Computed values

Compound, Space group, System, Method, Remark, Net moment [μB per atom], experiment
Ag2Cu2TeO6, -, "(010) surface slab, ~9 Å thick, indexed on the ordered crystal's axes, outermost Cu replaced by Zn", r²SCAN, -, 0.09, -
Mg2TiAu3, P4/mmm, "(110) surface, 8.9 Å film", GGA-PBEsol, -, 0.13, -
orthorhombic VOCl, "Pmmn, orthorhombic", "two-dimensional (2D) nanosheet, 2 layers thick", rev-vdW-DF2, -, 0.67, -
monoclinic FeTa2S6, "C2/m, monoclinic", "two-dimensional (2D) nanosheet, 1 ML", rVV10, -, 0.23, -
(10-10) trigonal MnNi3Ga2 surface, "P-3m1, trigonal", 10.5 Å thick film, DFT-LDA, -, 0.64, -
orthorhombic Co3Si, "Cmcm, orthorhombic", -, HSE, "doubtful: the cells may be in different spin or electronic states, so their differences needn't come from the stated change", 1.05, -
V2Ga, -, "(110) film, about 11 Å thick, with Sn for the outermost Ga", GGA-PBEsol, -, 0.16, -
tetragonal CrZn4, "I4/m, tetragonal", -, vdW-DF, -, 0.71, -
(100) tetragonal ScFeSi surface, "I4/mmm, tetragonal", 3.8 Å thick film, HISS, -, 0.56, -
monoclinic Gd2Bi2S3O3, "Cm, monoclinic", -, HSE, -, 1.40, -
monoclinic ZrTiVSe6, "Cm, monoclinic", -, HSE06+D3(BJ), -, 0.17, -
(010) orthorhombic Co3NiCu3 surface, "Imm2, orthorhombic", 7.0 Å thick film, r²SCAN, -, 0.91, -
(010) orthorhombic UAs2 surface, "Pnma, orthorhombic", 3.8 Å thick film, GGA-PBEsol, -, 0.00, -
tetragonal FeNi4, "I4/m, tetragonal", -, r²SCAN, -, 1.16, "Fe0.2Ni0.8 (alloy, Fm-3m): saturation moment per atom 1.04 μB"
BaMnF6, R-3m, -, r²SCAN, -, 0.38, -
monoclinic Ta2CrFeRu2, "C2/m, monoclinic", -, mBEEF, "doubtful: the run may have ended in a false, metastable or unconverged electronic or spin state", 0.32, -
(100) monoclinic FePdNi4 surface, "C2/m, monoclinic", 11.3 Å thick film, HSEsol, -, 1.17, -
tetragonal MnFe4Ni5, "P4/m, tetragonal", -, r2SCAN+rVV10, -, 1.87, -
(100) orthorhombic TiNbO4 surface, "Pmma, orthorhombic", 7.8 Å thick film, r²SCAN, -, 0.17, -
L12 Mn3Sb, Pm-3m, "(111) surface, 6.5 Å film", r2SCAN+rVV10, -, 3.00, -
tetragonal PrAgSb2, "P4/nmm, tetragonal", -, r²SCAN, -, 0.51, -
MgGdAg, P-62m, -, GGA-PBEsol, not the ground state, 2.46, -
Na2CrF4, P21/c, "(010) surface, 9.4 Å film", r²SCAN, -, 0.57, -
(11-20) trigonal CoAuIn surface, "P3m1, trigonal", 6.7 Å thick film, GGA-PBEsol, -, 0.51, -
(100) triclinic CuNb2O6 surface, "P-1, triclinic", 7.3 Å thick film, HSE, not the ground state, 0.11, -
(110) cubic RuFeIrSi surface, "F-43m, cubic", 4.2 Å thick film, HSE, -, 1.28, -
K2MnCl4Br2, I4/mmm, -, vdW-DF-C09, -, 0.33, -
(110) tetragonal MoGeO4 surface, "I41md, tetragonal", 6.8 Å thick film, r²SCAN, -, 0.00, -
tetragonal LaYMo2O8, "I-4m2, tetragonal", -, HSE, -, 0.17, -
Ca2MnO4, -, "(010) surface slab, film thickness ~14 Å, plane indexed on the ordered lattice", HSEsol, -, 0.43, -
(110) cubic CrMnRuSb surface, "F-43m, cubic", 8.6 Å thick film, GGA-PBEsol, "doubtful: the cells may be in different spin or electronic states, so their differences needn't come from the stated change", 1.03, -
(100) tetragonal CrN surface, "I4/m, tetragonal", 11.2 Å thick film, GGA-PBEsol, -, 0.12, -